Formula & Symmetry & Case & Theory & Remark & Result \\
\hline
(11$\bar{2}$0)-oriented NiAgAl$_3$ surface & R3m & 5.7 Å thick film & HSE06 & doubtful: it includes the strain energy of another functional's geometry & surface energy 1.1 J m⁻² \\
Y$_5$ScAs$_3$Te$_3$ & Cm & - & WC & - & mean density of states in a window of roughly ±0.4 eV centred on E$_F$ 0.404 states/eV per atom \\
(11$\bar{2}$0)-oriented MgPb$_2$SSe$_2$ surface & P3m1 & 8.2 Å thick film & HSE06 & - & computed electronic band gap 2.3 eV \\
TaMnGa$_2$ & P4/mmm & neutral gallium vacancy (VGa), 32-atom supercell & PBEsol & doubtful & net spin magnetisation per cell 20.77 Bohr magnetons \\
Tl$_2$PbI$_4$ & C2/m & - & HSEsol & - & computed lowest direct bandgap 2.661 eV \\
Y$_2$OsNiSi$_3$Ge & Pm & - & r2SCAN & - & mean bond length at the Si site for 3-fold coordination 2.378 angstrom \\
Y2Hf2N3 & C2/m & (001) surface, 16.4 Å film & PBEsol & - & work function Φ 3.7 eV \\
Y$_2$Pd$_3$CuGa$_4$ & P$\bar{4}$m2 & neutral gallium vacancy (VGa) (site 1 of 3), 30-atom supercell, referenced to the pure elements & PET-MAD-S 1.6 (machine-learned potential) & doubtful: it relaxed to a cell whose proportions differ from the given one's by over 8% & formation enthalpy 1.1 eV \\
Cr$_6$GaAs & Pm$\bar{3}$ & silicon substitutional on gallium (SiGa), substitution level 1/4 & PBEsol & - & mean density of states in a window of roughly ±0.4 eV centred on E$_F$ 0.759 states/eV per atom \\
1T-titanium diselenide & - & tellurium substitutional on titanium (TeTi), substitution level 1/9 & vdW-DF3-opt1 & - & substitution energy E$_{sub}$ 4.2 eV \\
CV$_2$ & P$\bar{3}$m1 & antimony substitutional on vanadium (Sb$_\text{V}$), substitution level 1/18 & LDA & doubtful: it includes the strain energy of another functional's geometry & substitution energy E$_{sub}$ 3.4 eV \\
HgAsP & R3m & - & PBEsol & - & ΔE$_f$ 0.1 eV/atom \\
CaNi$_2$P$_2$O$_8$ & R$\bar{3}$ & sodium substitutional on calcium (NaCa), substitution level 1/4 & r2SCAN & - & lattice parameter along the a axis 4.732 angstrom; unit cell dimension c 21.62 angstrom; mean distance between the dopant and its 12 nearest neighbours 2.876 angstrom; ΔV$_{atom}$/V$_{atom}$ 1.430 % \\
Sc4SbTeS3 & Cm & - & SG4 & doubtful: it includes the strain energy of another functional's geometry & ΔE$_f$ -1.5 eV/atom \\
IrCoGa$_2$ & Fm$\bar{3}$m & neutral iridium-on-gallium antisite (IrGa), 32-atom supercell, referenced to the pure elements & PET-OMat-S (machine-learned potential) & - & formation enthalpy 1.7 eV \\
β-magnesium molybdate & - & tungsten substitutional on molybdenum (WMo) (site 2 of 2), substitution level 1/4 & WC & doubtful: it includes the strain energy of another functional's geometry & substitution energy E$_{sub}$ -0.7 eV \\